Calculated properties

When the reaction O-AlMe2* + O3 → O-AlMe(OOOMe)* (oxidant's insertion; following O-H* + AlMe3 → O-AlMe2* + CH4; the grafted Al is bonded to one O and one OH of the surface) on α-cristobalite SiO2(101) with 4.9 single silanols per nm² (1.63 nm² cell) is calculated with HSE06-D3(BJ)//r²SCAN+rVV10 (remark: not checked against measurements; a barrierless path may exist; a lower path may exist; one determinant describes ozone poorly; the surface has already gained unpaired spins), the activation barrier from the adsorbed state is -0.01 eV and the energetic span of the reaction path (largest rise from any state to a later one) is 0.00 eV.